formula, symmetry, system, functional, remark, result
amorphous InGaZnO4 of low density (5.53 g/cm³), -, "Ga atom (bonded to 4 O; 3.90 Å from the defect) at an O vacancy holding one H (charge +1; as H on metal; the missing O was bonded to 1 In and 2 Ga; nearest metals Ga at 1.8 Å, Ga at 1.8 Å, In at 2.2 Å, Zn at 3.4 Å and In at 3.4 Å)", r2SCAN, such values missed their lab check; a learned potential made the glass, C_Q (e²qQ/h) of ⁷¹Ga 16.2 MHz; EFG asymmetry parameter η 0.64
La3Sn5, Cmcm, "r2SCAN structure, axes b < a < c", r²SCAN with spin–orbit coupling, -, areal ballistic conductance for transport normal to the (001) plane 0.291 ×10¹⁵ S/m²; areal ballistic conductance for transport normal to the (100) plane 0.240 ×10¹⁵ S/m²; areal ballistic conductance for transport normal to the (010) plane 0.222 ×10¹⁵ S/m²; areal ballistic conductance for transport normal to the (110) plane 0.232 ×10¹⁵ S/m²; areal ballistic conductance for transport normal to the (101) plane 0.277 ×10¹⁵ S/m²; areal ballistic conductance for transport normal to the (011) plane 0.259 ×10¹⁵ S/m²